NbMgNa3O5 (C2/m, monoclinic) by DFT (r2SCAN) → volume 11.3 Å³ per atom
PdFe3Sm4O12 (P-1, triclinic) by DFT (r2SCAN) (remark: 4f moments left out) → total magnetic moment per atom 0.20 μB per atom
Li4H2B4O9 (C2), gap: G0W0 by the Bethe-Salpeter equation (on r2SCAN's bands) → lowest singlet exciton binding energy from the Bethe–Salpeter equation 1.176 eV, splitting between the lowest singlet and the lowest bright exciton 0.000 meV, total oscillator strength per unit volume of the lowest-energy bright exciton 0.66 per nm³, oscillator strength f of the lowest-energy bright exciton, maximized over light polarization 2.0 per nm³, exciton singlet–triplet splitting 348.4 meV
Rb2Fe3S4 (Ibam) by DFT (r2SCAN) → maximum local magnetic moment 3.18 μB, magnetization 0.00 T, E(lowest non-FM order) − E(FM) -131 meV per magnetic atom